Simulation summary

Q: What does scalar-relativistic r2SCAN give for a pair of neutral Mg and Fe atoms in vacuum (lowest-energy state found, μ > 0 for Fe(δ+) polarity)?
A: The dipole at 0.15 Å internuclear separation is -1.38 D, the dipole at 0.2 Å internuclear separation is -0.99 D, the dipole at 0.25 Å internuclear separation is -0.91 D, the dipole at 0.3 Å internuclear separation is 3.82 D, the dipole at 0.35 Å internuclear separation is 4.26 D and the dipole at 0.4 Å internuclear separation is 3.53 D.

Task: estimate the PBE0-D3(BJ) result for gaseous RhBr3 (remark: a ground state's spin is unsure).
Answer: magnitude of the dipole moment 1.39 D, energy of the highest-lying occupied molecular orbital -7.71 eV, theoretical HOMO–LUMO gap 3.13 eV, zero-point vibrational energy (ZPVE) 6.5 kJ mol⁻¹, standard molar entropy S°_m(298 K) 364 J/(mol K) and harmonic wavenumber of the strongest infrared band 316 cm^-1

Task: estimate the scalar-relativistic r2SCAN result for an isolated pair of neutral B and N atoms (lowest electronic state found, positive if the N end is positive).
Answer: dipole at 0.25 Å internuclear separation 2.57 D, dipole at 0.3 Å internuclear separation 2.59 D, dipole at 0.35 Å internuclear separation 2.60 D, dipole at 0.4 Å internuclear separation 2.63 D, dipole at 0.45 Å internuclear separation 2.66 D and dipole at 0.5 Å internuclear separation 2.65 D

Q: What does scalar-relativistic r2SCAN give for a pair of neutral Cu and Cd atoms in vacuum (lowest-energy state found, μ > 0 for Cd(δ+) polarity)?
A: The dipole at 1.3 Å internuclear separation is 0.37 D, the dipole at 1.4 Å internuclear separation is 0.40 D, the dipole at 1.5 Å internuclear separation is 0.42 D, the dipole at 1.6 Å internuclear separation is 0.43 D, the dipole at 1.8 Å internuclear separation is 0.45 D and the dipole at 2 Å internuclear separation is 0.51 D.

Q: What does ωB97M-V without VV10//ωB97X-D3(BJ) give for gaseous InI2 (name: indium diiodide)?
A: The net dipole moment is 1.80 D.

Q: What does PBE0-D3(BJ) give for gaseous Pb(OtBu)2?
A: The magnitude of the dipole moment is 2.70 D, the energy of the highest-lying occupied molecular orbital is -6.94 eV, the theoretical HOMO–LUMO gap is 4.94 eV, the zero-point vibrational energy (ZPVE) is 655.5 kJ mol⁻¹, the standard molar entropy S°_m(298 K) is 522 J/(mol K) and the harmonic wavenumber of the strongest infrared band is 983 cm^-1.

Task: estimate the PBE0-D3(BJ) result for gaseous Zr(NMe2)3(dmp) (dmp: 3-dimethylaminopropyl).
Answer: magnitude of the dipole moment 3.16 D, energy of the highest-lying occupied molecular orbital -5.18 eV, theoretical HOMO–LUMO gap 4.84 eV, zero-point vibrational energy (ZPVE) 1078.2 kJ mol⁻¹, standard molar entropy S°_m(298 K) 668 J/(mol K) and harmonic wavenumber of the strongest infrared band 2946 cm^-1

Task: estimate the scalar-relativistic r2SCAN result for a pair of neutral I and Ba atoms in vacuum (lowest-energy state found, μ > 0 for Ba(δ+) polarity).
Answer: dipole at 0.8 Å internuclear separation -0.44 D, dipole at 0.9 Å internuclear separation 0.83 D, dipole at 1 Å internuclear separation 1.23 D, dipole at 1.1 Å internuclear separation 1.61 D, dipole at 1.2 Å internuclear separation 2.36 D and dipole at 1.3 Å internuclear separation 0.44 D

Q: What does scalar-relativistic r2SCAN give for a pair of neutral Al and Ag atoms in vacuum (lowest-energy state found, μ > 0 for Ag(δ+) polarity)?
A: The dipole at 0.5 Å internuclear separation is 1.56 D, the dipole at 0.6 Å internuclear separation is 2.63 D, the dipole at 0.7 Å internuclear separation is 2.80 D, the dipole at 0.8 Å internuclear separation is 2.58 D, the dipole at 0.9 Å internuclear separation is -0.49 D and the dipole at 1 Å internuclear separation is 1.86 D.

Task: estimate the ωB97M-V without VV10//ωB97X-D3(BJ) result for gaseous Hf(OMe) (name: methoxohafnium).
Answer: net dipole moment 1.03 D

Task: estimate the ωB97X-D3(BJ) result for gaseous RuH2(chd)(CO)2 (chd: 1,3-cyclohexadiene) (remark: a species has a lower, rearranged form).
Answer: net dipole moment 2.37 D

Q: What does ωB97M-V without VV10//ωB97X-D3(BJ) give for gaseous PbF2 (name: lead difluoride)?
A: The net dipole moment is 5.05 D.

Q: What does ωB97M-V without VV10//ωB97X-D3(BJ) give for gaseous IrCp(C2H4)2 (name: (cyclopentadienyl)bis(ethylene)iridium)?
A: The net dipole moment is 1.67 D.

Q: What does PBE0-D3(BJ) give for gaseous TeHI?
A: The magnitude of the dipole moment is 1.04 D, the energy of the highest-lying occupied molecular orbital is -6.46 eV, the theoretical HOMO–LUMO gap is 3.64 eV, the zero-point vibrational energy (ZPVE) is 17.7 kJ mol⁻¹, the standard molar entropy S°_m(298 K) is 292 J/(mol K) and the harmonic wavenumber of the strongest infrared band is 2143 cm^-1.

Task: estimate the ωB97X-D3(BJ) result for gaseous W(OH)F4I.
Answer: net dipole moment 3.46 D

Task: estimate the ωB97X-D3(BJ) result for gaseous RuH(C6H6)(NH2).
Answer: net dipole moment 2.84 D

Q: What does scalar-relativistic r2SCAN give for a pair of neutral Cr and La atoms in vacuum (lowest-energy state found, μ > 0 for La(δ+) polarity)?
A: The dipole at 1.3 Å internuclear separation is 1.06 D, the dipole at 1.4 Å internuclear separation is 1.07 D, the dipole at 1.5 Å internuclear separation is 1.06 D, the dipole at 1.6 Å internuclear separation is 1.19 D, the dipole at 1.8 Å internuclear separation is 4.12 D and the dipole at 2 Å internuclear separation is 4.23 D.

Q: What does ωB97X-D3(BJ) give for gaseous MoO(SiClF2)Cl3?
A: The net dipole moment is 1.24 D.

Q: What does ωB97M-V without VV10//ωB97X-D3(BJ) give for gaseous ZnH(hmds) (name: (bis(trimethylsilyl)amido)hydridozinc)?
A: The net dipole moment is 0.05 D.

Task: estimate the PBE0-D3(BJ) result for gaseous [AlH2(vinyl)]2.
Answer: magnitude of the dipole moment 0.02 D, energy of the highest-lying occupied molecular orbital -7.94 eV, theoretical HOMO–LUMO gap 6.76 eV, zero-point vibrational energy (ZPVE) 300.7 kJ mol⁻¹, standard molar entropy S°_m(298 K) 399 J/(mol K) and harmonic wavenumber of the strongest infrared band 1465 cm^-1

Q: What does PBE0-D3(BJ) give for gaseous MoCl5(NEt2)?
A: The magnitude of the dipole moment is 6.44 D, the energy of the highest-lying occupied molecular orbital is -8.00 eV, the theoretical HOMO–LUMO gap is 2.96 eV, the zero-point vibrational energy (ZPVE) is 384.8 kJ mol⁻¹, the standard molar entropy S°_m(298 K) is 541 J/(mol K) and the harmonic wavenumber of the strongest infrared band is 370 cm^-1.

Q: What does ωB97M-V without VV10//ωB97X-D3(BJ) give for gaseous In(OEt) (name: ethoxoindium)?
A: The net dipole moment is 1.60 D.

Q: What does scalar-relativistic r2SCAN give for an isolated pair of neutral Sr and Ba atoms (lowest electronic state found, positive if the Ba end is positive)?
A: The dipole at 3.75 Å internuclear separation is 0.54 D.

Q: What does rev-vdW-DF2 give for gaseous Zr2Cl8, the dimer of ZrCl4 (from the crystal with space group P2/c, 2 formula units per primitive cell)?
A: The permanent electric dipole moment (μ) is 0.00 D and the lowest harmonic frequency ω_min is 6 cm^-1.

Q: What does PBE0-D3(BJ) give for gaseous MoCl2(NH2)3?
A: The magnitude of the dipole moment is 1.87 D, the energy of the highest-lying occupied molecular orbital is -6.73 eV, the theoretical HOMO–LUMO gap is 3.83 eV, the zero-point vibrational energy (ZPVE) is 213.7 kJ mol⁻¹, the standard molar entropy S°_m(298 K) is 397 J/(mol K) and the harmonic wavenumber of the strongest infrared band is 538 cm^-1.

Task: estimate the PBE0-D3(BJ) result for gaseous InMe(OH)2.
Answer: magnitude of the dipole moment 0.69 D, energy of the highest-lying occupied molecular orbital -8.18 eV, theoretical HOMO–LUMO gap 6.93 eV, zero-point vibrational energy (ZPVE) 161.8 kJ mol⁻¹, standard molar entropy S°_m(298 K) 359 J/(mol K) and harmonic wavenumber of the strongest infrared band 322 cm^-1

Task: estimate the PBE0-D3(BJ) result for gaseous VO(OiPr)3.
Answer: magnitude of the dipole moment 0.71 D, energy of the highest-lying occupied molecular orbital -7.71 eV, theoretical HOMO–LUMO gap 6.17 eV, zero-point vibrational energy (ZPVE) 786.3 kJ mol⁻¹, standard molar entropy S°_m(298 K) 569 J/(mol K) and harmonic wavenumber of the strongest infrared band 1155 cm^-1

Q: What does scalar-relativistic r2SCAN give for a pair of neutral H and Si atoms in vacuum (lowest-energy state found, μ > 0 for Si(δ+) polarity)?
A: The dipole at 1.2 Å internuclear separation is -0.86 D.

Q: What does rev-vdW-DF2 give for gaseous GaC10H24NO, the monomer of Ga2(tBu)4(C2H6NO)2 (C2H6NO has SMILES CN(C)[O-]) (from the crystal with space group P-1, 2 formula units per primitive cell)?
A: The permanent electric dipole moment (μ) is 2.12 D.

Q: What does PBE0-D3(BJ) give for gaseous Co(Me-amd)2 (Me-amd: N,N'-dimethylacetamidinate) (remark: a ground state's spin is unsure)?
A: The molecular dipole is 0.02 D, the highest occupied molecular orbital (HOMO) level is -5.33 eV, the theoretical HOMO-LUMO gap is 5.08 eV, the zero-point vibrational energy (ZPVE) is 685.8 kJ mol⁻¹ and the S° at 298 K is 592 J/(mol K).

Task: estimate the rev-vdW-DF2 result for gaseous Zn(C8H14NO2)2 (C8H14NO2 has SMILES CCCN=C(C)C=C([O-])OC) (from the crystal with space group P-1, 2 formula units per primitive cell).
Answer: permanent electric dipole moment (μ) 1.68 D, lowest harmonic frequency ω_min 18 cm^-1, ⟨Zn–O⟩ 1.987 Å and ⟨Zn–N⟩ 1.964 Å

Q: What does scalar-relativistic r2SCAN give for an isolated pair of neutral Ti and Os atoms (lowest electronic state found, positive if the Os end is positive)?
A: The dipole at 0.7 Å internuclear separation is -2.95 D, the dipole at 0.8 Å internuclear separation is -2.74 D, the dipole at 0.9 Å internuclear separation is -3.02 D, the dipole at 1 Å internuclear separation is -3.53 D, the dipole at 1.1 Å internuclear separation is -3.93 D and the dipole at 1.2 Å internuclear separation is -4.05 D.